DFT results

With CHGNet 0.3.0 (machine-learned potential), we obtain for Na2MnFeF6 [C2/m] (remark: not the ground state) a cell volume per atom of 13 Å^3/atom.
With MACE-MPA-0 (machine-learned potential), we obtain for ordered Hf0.5Zr0.5O2 [Pc, monoclinic] ((100) in-plane biaxial strain of +1%) a cell volume per atom of 12 Å^3/atom.
Calculations on Ti2ZrS3Se3 [P3m1] (+3% uniaxial strain along [1-100]) with DFT (LDA) yield a cell volume per atom of 20 Å^3/atom.
With DFT-HSE06, we obtain for a 2D sheet of SnSb2Te4 (biaxial in-plane strain ε = -0.8%) (remark: doubtful: the step to a band edge, which was taken from another method's bands, may not hold here) a VBM depth below vacuum of 5.0 eV.
With PW91, we obtain for PbSi9 [I-4m2] a cell volume per atom of 22 Å^3/atom.
Calculations on ZrTe2 [P-3m1] (+1.5% biaxial strain in the (0001) plane, other dimensions held) with PBE+D3(BJ) (remark: without LO-TO splitting) yield a top zone-centre optical mode of 218 1/cm.
Calculations on Ta2NbP3 [P-3m1, trigonal] with PET-OMat-S (machine-learned potential) yield a cell volume per atom of 16 Å^3/atom.
With DFT-PBE, we obtain for Er3CoSi3 [C2/m, monoclinic] an a-axis length of 10.36 Å, a unit-cell edge length b of 4.140 Å, a lattice parameter c of 13.34 Å and an interaxial angle β in the conventional cell of 111.0 degrees.
With DFT-PBEsol, we obtain for Zn3Bi2 [Pn-3m, cubic] (lattice fixed to that of Zn3Sb2) a DOS near EF (about ±0.2 eV) of 0.218 states/eV per atom.
Calculations on Si5GeN8 [Cc] with DFT-PBE yield a formation energy per atom of -0.9 eV per atom.
Calculations on Au3In2Bi [C2/m] with DFT-PBEsol yield a crystal density of 13.12 g/cm³, a mean nearest-neighbour distance of 2.896 Å, an a-axis length of 8.726 Å, a unit-cell edge length b of 5.284 Å, a lattice parameter c of 5.869 Å and an interaxial angle β in the conventional cell of 105.6 degrees.
Calculations on GaAl2PAs2 [Cm, monoclinic] with PET-OMat-S (machine-learned potential) yield a bulk elastic modulus of 69 GPa.